Calculated properties

| Compound | Space group | Case | Theory | Remark | Result |
|---|---|---|---|---|---|
| VGaO₄ | C2/m | on the lattice of GaNbO4 | r²SCAN | - | harmonic average of the effective mass of holes over crystal directions 2.414 m₀ |
| Ge₂In₂S₅ | P-3m1 | - | rev-vdW-DF2 | - | harmonic average of the effective mass of holes over crystal directions 0.726 m₀ |
| HfSi2O6 | C222 | at 5 GPa | optB88-vdW | doubtful | harmonic average of the effective mass of holes over crystal directions 1.753 m₀ |
| Y₄SiO₈ | C2/m | - | GGA-PBEsol | doubtful | harmonic average of the effective mass of holes over crystal directions 4.056 m₀ |
| B₂S₂O₉ | C2 | at 1.5 GPa | rev-vdW-DF2 | doubtful | harmonic average of the effective mass of holes over crystal directions 2.536 m₀ |
| La₂GeCl₂ | R-3m | +1.6% biaxial strain in the (0001) plane | rev-vdW-DF2 | - | harmonic average of the effective mass of holes over crystal directions 0.807 m₀; strain energy E_s 3.823 meV per atom; average in-plane stress (tensile positive) 1.312 GPa |
| BeMg3TeS3 | Amm2 | - | BEEF-vdW | - | harmonic average of the effective mass of holes over crystal directions 0.485 m₀; median photon energy of the optical transitions 6.323 eV |
| C22H12S2 | P21 | - | PBEsol+D3 | - | harmonic average of the effective mass of holes over crystal directions 2.156 m₀ |
| C₂H₂N₄O₁₂ | P2₁/c | +1.2% biaxial strain in the (010) plane | rVV10 | - | harmonic average of the effective mass of holes over crystal directions 4.144 m₀; strain energy E_s 0.228 meV per atom; average in-plane stress (tensile positive) 0.288 GPa |
| AuCs₃Ge₄ | Pmmn | -1% uniaxial strain along [010] | r²SCAN | doubtful | harmonic average of the effective mass of holes over crystal directions 0.463 m₀ |
| Mg2SiS4 | P-3m1 | +1% uniaxial strain along [11-20] | r²SCAN | - | harmonic average of the effective mass of holes over crystal directions 2.200 m₀; strain energy E_s 0.352 meV per atom; longitudinal stress in uniaxial tension (+) or compression (−) 0.605 GPa |
| CaLiBN₂ | I-4m2 | - | TASK | doubtful | harmonic average of the effective mass of holes over crystal directions 3.594 m₀ |
| C₆Al₂Cl₁₀N₂S₄ | P-1 | at 0.5 GPa | r2SCAN+D3(BJ) | doubtful | harmonic average of the effective mass of holes over crystal directions 2.957 m₀ |
| C₁₂H₁₂P₂S₂ | P-1 | at 3 GPa | r2SCAN+D3(BJ) | - | harmonic average of the effective mass of holes over crystal directions 1.332 m₀ |
| PbCaSeS | P4mm | - | r²SCAN | - | harmonic average of the effective mass of holes over crystal directions 0.129 m₀; Voigt–Reuss–Hill shear modulus 32.54 GPa; Hill-averaged Young's modulus 81.52 GPa; c11 98.15 GPa; c12 48.02 GPa |
| TaScN₂O | P4mm | at 10 GPa | HSE | doubtful | harmonic average of the effective mass of holes over crystal directions 0.513 m₀ |
| C₄H₂₀B₄Cl₂P₂O₆ | P-1 | - | r2SCAN+D3(BJ) | doubtful | harmonic average of the effective mass of holes over crystal directions 4.053 m₀ |
| SnZnAsP | I2₁2₁2₁ | +2.4% uniaxial strain along [100] | GGA-PBEsol | doubtful: the gap is so narrow that the bands may be inverted | harmonic average of the effective mass of holes over crystal directions 0.056 m₀ |
| ordered Al₀.₂₅Ga₀.₇₅SBr | Cm | - | r²SCAN | doubtful | harmonic average of the effective mass of holes over crystal directions 1.275 m₀ |
| ICl₃ | P-1 | at 1.5 GPa | DFT-LDA | - | harmonic average of the effective mass of holes over crystal directions 1.998 m₀ |
| CrLiSe₂ | R-3m | - | OFR2 | - | harmonic average of the effective mass of holes over crystal directions 2.229 m₀; maximum site-projected spin moment 3.022 Bohr magnetons |
| VTaMgO₆ | Cm | - | mBJ | doubtful | harmonic average of the effective mass of holes over crystal directions 2.799 m₀ |
| In₂Ga₃Y₃N₈ | P2/m | - | LAK | doubtful | harmonic average of the effective mass of holes over crystal directions 1.084 m₀ |
| VNa₂RbO₄ | I-42m | on the lattice of KNa2VO4 | SCAN+rVV10 | doubtful | harmonic average of the effective mass of holes over crystal directions 3.201 m₀ |
| ScSb₃Se₄Te₂ | Cm | -3% uniaxial strain along [010], other dimensions held | r2SCAN+D3(BJ) | - | harmonic average of the effective mass of holes over crystal directions 0.397 m₀; strain energy E_s 7.457 meV per atom; longitudinal stress in uniaxial tension (+) or compression (−) -2.791 GPa |
| Ag2InGaO4 | P-31m | - | r²SCAN | doubtful | harmonic average of the effective mass of holes over crystal directions 2.090 m₀ |
| PtSn₂S₆ | P-3m1 | - | r2SCAN+D3(BJ) | - | harmonic average of the effective mass of holes over crystal directions 2.386 m₀; Voigt–Reuss–Hill shear modulus 26.42 GPa; Hill-averaged Young's modulus 65.32 GPa; c11 160.0 GPa; c12 43.06 GPa |
| C6H11F6N2P | P21/c | - | HSE06+D3(BJ) | doubtful | harmonic average of the effective mass of holes over crystal directions 7.640 m₀ |
| Al₅GaAs₄Sb₂ | P3m1 | - | MS0 | doubtful: the gap is so narrow that the bands may be inverted | harmonic average of the effective mass of holes over crystal directions 0.264 m₀ |
| Sn2ZnO3 | P21/m | - | rev-vdW-DF2 | - | harmonic average of the effective mass of holes over crystal directions 0.885 m₀ |
| MgBeCd4Se6 | P3m1 | - | r²SCAN | - | harmonic average of the effective mass of holes over crystal directions 0.356 m₀ |
| ordered Ga₀.₈Al₀.₂P₀.₄As₀.₆ | Imm2 | +2.4% biaxial strain in the (010) plane, other dimensions held | GGA-PBEsol | - | harmonic average of the effective mass of holes over crystal directions 0.127 m₀; median photon energy of the optical transitions 3.952 eV; strain energy E_s 13.30 meV per atom; average in-plane stress (tensile positive) 4.027 GPa |